Task: estimate the PBE+D3(BJ) result for trigonal LiTi<sub>3</sub>Se<sub>6</sub> (#164).
Answer: electronic density of states near the Fermi level (within about 0.2 eV) 0.420 states/eV per atom

Q: What does DFT-LDA give for NbWSSe3 (P3m1)?
A: The electronic density of states near the Fermi level (within about 0.2 eV) is 0.459 states/eV per atom.

Task: estimate the DFT (PBE) result for a sheet of TaMoTe4 (+1% biaxial strain in its plane).
Answer: electronic density of states near the Fermi level (within about 0.2 eV) 0.733 states/eV per atom, E<sub>strain</sub> 1.279 meV atom⁻¹ and mean in-plane 2D stress (positive = tensile) 0.692 N/m

Task: estimate the DFT (PBE) result for orthorhombic PdAuIn<sub>8</sub> (#21).
Answer: electronic density of states near the Fermi level (within about 0.2 eV) 0.441 states/eV per atom